corundum (aluminium oxide), Zn-for-Al substitution, charge 0, spin 1/2, about C1 symmetry, nucleus: Al with 6 O at 1.85 to 1.96 Å, 1.89 Å from the atom with the most spin by r2SCAN on HSE06 geometries (remark: the sign means little, as η is near 1) => ²⁷Al C$_{Q}$ -1.83 MHz
amorphous HfO$_{2}$ with a surface OH density of 6.7 nm⁻², surface Hf atom (bonded to 6 O; 3.3 Å below the surface's top heavy atom; one of 4 alike) by PBEsol ΔSCF on r2SCAN+rVV10 geometries (remark: its lab check passed, but had no case like this; one small patch, and a learned potential made the glass; less sure for a transition metal in a compound) => Hf 4f7/2 binding energy shift relative to the substrate peak 0.26 eV